Calculated properties

1. tetragonal MgGeS2 (P4/mmm): DFT (LDA) modulus of rigidity (Hill average) 52.16 GPa, VRH-averaged elastic modulus E 128.0 GPa, stiffness matrix element C11 145.3 GPa, stiffness matrix element C12 67.66 GPa, stiffness matrix element C13 21.58 GPa, stiffness matrix element C33 189.4 GPa
2. tetragonal La2TiN2S2 (I4/mmm): PET-OMAD-S (machine-learned potential) modulus of rigidity (Hill average) 43.48 GPa, VRH-averaged elastic modulus E 112.4 GPa, stiffness matrix element C11 195.3 GPa, stiffness matrix element C12 102.7 GPa, stiffness matrix element C13 49.97 GPa, stiffness matrix element C33 95.64 GPa
3. AuCu3-type uranium trialuminide: SevenNet-0 (machine-learned potential) modulus of rigidity (Hill average) 36.95 GPa, VRH-averaged elastic modulus E 98.47 GPa, Voigt-Reuss-Hill Poisson ratio ν_VRH 0.333, aggregate compressional wave velocity VP 4.638 km s⁻¹, isotropic aggregate VS 2.323 km s⁻¹, Debye temperature (elastic) 289.0 K [experiment: Debye temperature 378 K (calorimetric, compacted powder, from low-temperature T^3 term, adiabatic calorimetry)]
4. CuIn2AsSe2 (I-4m2): DFT (LDA) modulus of rigidity (Hill average) 24.86 GPa, VRH-averaged elastic modulus E 66.12 GPa, stiffness matrix element C11 106.8 GPa, stiffness matrix element C12 34.65 GPa, stiffness matrix element C13 53.97 GPa, stiffness matrix element C33 83.79 GPa
5. tetragonal TiCr5Ga2 (P-4m2): PET-OMat-S (machine-learned potential) modulus of rigidity (Hill average) 86.28 GPa, VRH-averaged elastic modulus E 217.5 GPa, stiffness matrix element C11 284.1 GPa, stiffness matrix element C12 60.58 GPa, stiffness matrix element C13 98.12 GPa, stiffness matrix element C33 283.5 GPa
6. monoclinic ordered In0.6Ga0.4As (C2): SevenNet-l3i5 (machine-learned potential) modulus of rigidity (Hill average) 25.21 GPa, VRH-averaged elastic modulus E 65.19 GPa, Voigt-Reuss-Hill Poisson ratio ν_VRH 0.293, empirical-model Hv 3.807 GPa, aggregate compressional wave velocity VP 4.053 km s⁻¹, isotropic aggregate VS 2.195 km s⁻¹
7. PdNiSn (P-62m): MACE-MPA-0 (machine-learned potential) modulus of rigidity (Hill average) 37.41 GPa, VRH-averaged elastic modulus E 103.0 GPa, stiffness matrix element C11 201.5 GPa, stiffness matrix element C12 125.7 GPa, stiffness matrix element C13 124.3 GPa, stiffness matrix element C33 141.1 GPa
8. orthorhombic Ta6W5Co (Immm): MACE-MPA-0 (machine-learned potential) modulus of rigidity (Hill average) 104.9 GPa, VRH-averaged elastic modulus E 280.6 GPa, Voigt-Reuss-Hill Poisson ratio ν_VRH 0.337, aggregate compressional wave velocity VP 4.990 km s⁻¹, isotropic aggregate VS 2.474 km s⁻¹, Debye temperature (elastic) 323.7 K